r2SCAN predicts that VIr₃ intermetallic (space group Pm3̄m) has an electron-phonon resistivity at 300 K of 10.9 μΩ cm.
r2SCAN gives RaSrBr₄ (radium strontium bromide) (space group R3̄m) a theoretical E_gap of 4.74 eV.
r²SCAN+D3(BJ)-ATM predicts that Al₆Si₅ (aluminum silicide) (space group R3̄c) (-2.4% (0001) biaxial strain, out-of-plane dimension fixed) has a theoretical E_gap of 0.54 eV.
PET-OMat-S (machine-learned potential) gives B₆P₂AsSb₃ (space group P3m1) a volume of 15.4 A^3/atom.
PBEsol predicts that TiCu₂ intermetallic (space group P6/mmm) has an electron-phonon resistivity at 300 K of 22.3 μΩ cm.
HSE03 gives Co2ZrGe2 (space group I4/mmm) (-1.6% biaxial strain in the (110) plane) a theoretical E_gap of 0.00 eV.
HSE06 gives SiSn (space group P6₃mc) a theoretical direct gap Eg,dir of 0.965 eV.
r2SCAN predicts that Pt₂Pd₂Ag intermetallic (space group C2/m) has a volume of 15.4 A^3/atom.
PET-OMat-S+D3(BJ) (machine-learned potential) gives Zn₅S₂SeTe₂ (space group I4̄m2) a formation energy from the elements of -0.60 eV per atom.
HSE06 predicts that SrPbSe2 (space group C2/m) (on the lattice of SrSnSe2) has a mean nearest-neighbour distance of 3.082 Å and an average of the 6 shortest interatomic distances from the Pb site of 3.102 Å.
PET-OMat-S+D3(BJ) (machine-learned potential) predicts that Bi4Sb2S3 (space group P-3m1) (+2.25% biaxial strain in the (0001) plane) has a minimum optical phonon frequency ω_min at the Γ point (imaginary modes negative) of 24.54 cm-1.
PBEsol on HSE06 bands with spin–orbit coupling predicts that GaAl₂BP₄ (space group P3m1) (ε_biax = +0.5% in the (0001) plane) has a mean mobility of electrons over crystal directions at 300 K of 324.3 cm²/Vs, a directionally averaged electron mobility in the plane of the applied strain at T = 300 K of 476.7 cm²/Vs, a μe at 300 K (⊥ strained plane) of 19.69 cm²/Vs, an orientation-averaged mobility of holes at 300 K of 131.4 cm²/Vs, a μh (strain-plane average, 300 K) of 174.8 cm²/Vs and a component of the hole mobility tensor normal to the strained plane at 300 K of 44.63 cm²/Vs.